Calculations on orthorhombic La2US5 (space group #62) with r2SCAN meta-GGA yield an E_VBM − E_VBM(opposite spin) of 1.01 eV and a fully spin-polarised energy range at the bottom of the conduction band of 0.35 eV.
With r2SCAN+U, we obtain for hexagonal rubidium nickel fluoride an E_VBM − E_VBM(opposite spin) of 0.14 eV and a fully spin-polarised energy range at the bottom of the conduction band of 0.06 eV.